Simulation summary

At the DFT (PBE) level, Nb1 O6 Ru1 Sr2 [I4/m] (biaxially strained by +2.25% in the (001) plane, cell otherwise fixed) shows an avg. NN distance rNN of 2.158 Å, a shortest Ru nearest-neighbour distance of 2.031 Å and a distance from ruthenium to the furthest atom in its first coordination sphere of 2.073 Å.
According to PBE+U, In2 O7 Tl2 V2 [P-3m1] has an atomic volume of 19 A^3/atom.